First-principles data

- Hf2FePtSb2 [I-42d]: r²SCAN volume 19.9 Å³/atom
- Mg2Sc6O [Fm-3m], -3.6% biaxial strain in the (001) plane: PBEsol density of states within about 0.2 eV of the Fermi level 1.175 states/eV per atom, energy relative to the unstrained cell 20.94 meV/atom, mean in-plane stress, positive in tension -4.601 GPa
- silver aluminium oxide [Pna2_1], +1.5% [010] uniaxial strain: MS2 calculated smallest direct gap 1.099 eV
- TiV3In2Si2 [P3m1]: r²SCAN net moment 0.22 μB/atom
- ordered NiSi0.5Ge0.5 [Fm-3m], pressure: 12 GPa: PBEsol+SOC density of states within about 0.2 eV of the Fermi level 0.323 states/eV per atom, mean Fermi velocity 6.766 10⁵ m/s
- Mn2Ge [P6_3/mmc]: optPBE-vdW density of states within about 0.2 eV of the Fermi level 0.964 states/eV per atom, spin polarisation near the Fermi level -18.38 %, largest spin moment on one atom 2.148 μB
- PdNi5Te6Se2 [R3m], (0001)-plane biaxial strain: -1%: SevenNet-0 (machine-learned potential) energy relative to the unstrained cell 0.686 meV/atom, mean in-plane stress, positive in tension -0.491 GPa
- Hg4SSe2Te [I-42m]: r²SCAN lattice constant a 6.227 Å, lattice constant c 12.43 Å, density 7.719 g/cm³, mean distance to the nearest neighbour 2.641 Å
- FeCo2Sn [P4/mmm], (001)-plane biaxial strain: +0.8%: optPBE-vdW volume 13.7 Å³/atom
- LuGaF6 [R-3]: r²SCAN energy of formation -3.62 eV/atom
- UCo3 [R-3m], +4.5% biaxial strain in the (0001) plane: HSE06 calculated band gap 0.00 eV
- magnesium metastannate [P4mm], keeping the MgTiO3 lattice: LDA mean electron mass 0.26 m_e